Simulation summary

cubic Mn2CoGe (manganese cobalt germanide) in F-43m (under 16 GPa pressure) was studied in SevenNet-l3i5 (machine-learned potential), where its average volume per atom equals 10.9 A^3/atom. Within HSE06, tetragonal Ca5Tl4Sn intermetallic in P4/mmm is found to have an E_f of -0.49 eV/atom. Within PBEsol, rhombohedral SbNiF6 in R-3 (under 6 GPa pressure) is found to have an average volume per atom of 11.9 A^3/atom. Within revTPSS, hexagonal SrInAs (strontium indium arsenide) in P-6m2 is found to have an average volume per atom of 28.3 A^3/atom. rhombohedral Ge3Sn4 in R3c was studied in SCAN, where its mean density of states in a window of roughly ±0.4 eV centred on EF equals 0.427 states/eV per atom. BaAl4 in I4/mmm (-0.75% biaxial strain in the (001) plane) was studied in PET-OMAD-S (machine-learned potential), where its average volume per atom equals 22.7 A^3/atom. Within r2SCAN, tetragonal PbGeTe6 in P4/mmm (+2.4% (110) biaxial strain, out-of-plane dimension fixed) (remark: doubtful) is found to have a ΔE vs. the undeformed cell of 10.81 meV/atom. Within BEEF-vdW, tetragonal Ba3SnS4 (barium tin sulfide) in P4/mmm is found to have an average volume per atom of 31.9 A^3/atom. Within WC, MnFe5PtCo in Amm2 (at 5 GPa) is found to have a net spin moment of 2.13 μB/atom. Within PBEsol, orthorhombic Ag2BeGeSe4 in Ama2 is found to have an average volume per atom of 22.8 A^3/atom. RhSn2 in Cmce (-1% uniaxial strain along [100]) was studied in HSE06, where its ΔE vs. the undeformed cell equals 1.081 meV/atom and its uniaxial tensile stress (negative in compression) equals -1.525 GPa. Within PBEsol, orthorhombic Au2ScInS4 (gold scandium indium sulfide) in P222_1 (constrained to the Ag2ScInS4 lattice) is found to have a calculated energy band gap of 1.03 eV. rhombohedral Mo6Co7 intermetallic in R-3m ([0001] axis strained uniaxially by +2.4%) was studied in EAM (force field), where its ΔE vs. the undeformed cell equals 4.692 meV/atom and its uniaxial tensile stress (negative in compression) equals 4.521 GPa. Within PET-MAD-S 1.6 (machine-learned potential), monoclinic Pb2MgZnS4 (lead magnesium zinc sulfide) in Pm (remark: without LO-TO splitting) is found to have a highest Γ-point phonon frequency of 360 cm-1. Within evGW@r2SCAN, Cu2CdSiS4 in C2 is found to have a calculated energy band gap of 2.28 eV. In the lab, Cu2CdSiS4 (wurtz-stannite, Pmn21) shows a band gap of 2.45 eV (300 K, indirect). Within HSE06, orthorhombic lead zirconate (under biaxial strain of +2% in the (001) plane) is found to have a conduction-band effective mass of 0.37 m0.